Simulation summary

Crystal & Space group & Case & Method & Remark & Result \\
\hline
alpha-tungsten carbide & - & on the lattice of WN & r²SCAN & - & density of states within about 0.2 eV of the Fermi level 0.139 states/eV per atom \\
gallium selenide & - & isolated sheet, +2% biaxial strain in its plane & LDA & without LO-TO splitting & highest zone-center phonon 309 cm⁻¹ \\
monoclinic hafnium oxide & - & -1% biaxial strain in the (100) plane & PBE & - & energy relative to the unstrained cell 3.206 meV/atom; mean in-plane stress, positive in tension -4.188 GPa \\
Pb2TiNbO6 & P4/mmm & - & rVV10 & - & density of states within about 0.2 eV of the Fermi level 0.259 states/eV per atom; largest spin moment on one atom 0.052 μB \\